Computed values

Compound	System	Theory	Remark	Result
amorphous SiO2 surface with an OH density of 4.1 nm⁻²	reaction O-[C5H13O2Si]* + MoOCl4 → O-MoCl4(O[C5H13O2Si])* at a full inhibitor layer of trimethoxy(propyl)silane (bound by Si(nPr)(OMe)3 + H* → SiC5H13O2* + CH4O; 2.8 per nm²), less one molecule per cell,, A = 1.45 nm², P = 10 Pa	transition-state theory on HSE06-D3(BJ)//r²SCAN+rVV10	not checked against measurements; an unconfirmed saddle; one patch of a glass that a learned potential made; the slab has a lower form; with estimated vibrations	log10 of the rate constant of the reaction from the adsorbed state in s⁻¹ (400 °C) -8.6
clean TiN (100) facet	reaction Ru(tmm)(CO)3 → Ru(tmm)(CO)2* + CO* (Ru(tmm)(CO)3 = tricarbonyl(trimethylenemethane)ruthenium) at a full inhibitor layer of butyltrihydroxysilane (bound by Si(nBu)(OH)3 → SiC4H11O3* + ½ H2; 5.6 per nm²), A = 1.78 nm², P = 10 Pa	transition-state theory on optB88-vdW//r²SCAN+rVV10	not checked against measurements; a surface atom is drawn up, over an unknown barrier; from a constrained structure, not a true saddle; its electronic state is in doubt; with estimated vibrations	log10 of the rate constant of the reaction from the adsorbed state in s⁻¹ (250 °C) -85.1
β-Si3N4(0001) with surface group densities of 6.0 nm⁻² (OH) and 6.0 nm⁻² (NH)	reaction O-[C3H9Si]* + HfCl4 → O-HfCl3* + [C3H9Si]Cl at a full inhibitor layer of (dimethylamino)trimethylsilane (bound by SiMe3(NMe2) + H* → SiC3H9* + C2H7N; 2.0 per nm²), A = 1.50 nm², P = 10 Pa	transition-state theory on optB88-vdW//r²SCAN+rVV10	not checked against measurements; the slab has a lower form; with estimated vibrations	log10 of the rate constant of the reaction from the adsorbed state in s⁻¹ (250 °C) -6.7
amorphous HfO2 with 6.7 OH per nm², carrying the product of O-H* + RuO4 → O-RuO3(OH)*	reaction RuO3(OH)* + H2 → RuHO2(OH)2*, A = 1.19 nm², P = 10 Pa	transition-state theory on optB88-vdW//r²SCAN+rVV10	not checked against measurements; its electronic state is in doubt; one patch of a glass that a learned potential made; other bonds change too; with estimated vibrations	log10 of the rate constant of the reaction from the adsorbed state in s⁻¹ (250 °C) -7.9
clean W(110) surface	reaction HfCp(NMe2)3 → Hf(C5H5)(NMe2)2* + NMe2* (HfCp(NMe2)3 = (cyclopentadienyl)tris(dimethylamido)hafnium), A = 1.13 nm², P = 10 Pa	transition-state theory on optB88-vdW//r²SCAN+rVV10	r2SCAN+rVV10 missed its lab check on sticking probabilities; crowded by its periodic images; the adsorbed molecule has a nearly broken bond; with estimated vibrations	log10 of the rate constant of the reaction from the adsorbed state in s⁻¹ (250 °C) 1.0
clean Ru(0001) surface	reaction CoCp(CO)2 → C7H4CoO2* + H* (by C-H scission; CoCp(CO)2 = dicarbonyl(cyclopentadienyl)cobalt) at a full inhibitor layer of butanethiol (bound by BuSH → C4H9S* + ½ H2; 5.7 per nm²), A = 1.57 nm², P = 10 Pa	transition-state theory on optB88-vdW//r²SCAN+rVV10	not checked against measurements; a higher saddle may lie on the way; an unconfirmed saddle; the inhibitors move aside, over an unknown barrier; with estimated vibrations	log10 of the rate constant of the reaction from the adsorbed state in s⁻¹ (250 °C) -18.7
amorphous Al2O3 surface with an OH density of 7.2 nm⁻²	reaction O-H* + MoO2Cl2 → O-MoO2Cl* + HCl at a full inhibitor layer of ethanol (bound by EtOH + OH* → C2H5O* + H2O; 5.4 per nm²), less one molecule per cell,, A = 1.11 nm², P = 10 Pa	transition-state theory on HSE06-D3(BJ)//r²SCAN+rVV10	not checked against measurements; one patch of a glass that a learned potential made; the slab has a lower form; with estimated vibrations	log10 of the rate constant of the reaction from the adsorbed state in s⁻¹ (400 °C) 9.9
clean Mo(110) surface	reaction MoCl5 → MoCl4* + Cl* at a full inhibitor layer of butanal (bound by butanal → C4H7O* + ½ H2; 5.9 per nm²), A = 1.54 nm², P = 10 Pa	transition-state theory on optB88-vdW//r²SCAN+rVV10	not checked against measurements; each molecule is taken to wait as the bound ion; from a constrained structure, not a true saddle; the adsorbed precursor is ionized, so this holds only at about one per cell; the inhibitors move aside, over an unknown barrier; the rate leaves out the wait in a deeper state, so may be far too fast; the top may be a constrained point on the way into the layer; with estimated vibrations	log10 of the rate constant of the reaction from the adsorbed state in s⁻¹ (400 °C) 4.3